{"formula": "C on Si's site near the interface of nitrided SiO2 on 4H-SiC(11-20)", "case": "4-fold C-coordinated site in 4H-SiC, 6.8 Å away from interface 2", "xc": "HISS", "remark": "one site in one model; shallow levels aren't counted", "charge state stable throughout the bandgap of 4H-SiC [e]": 0.00}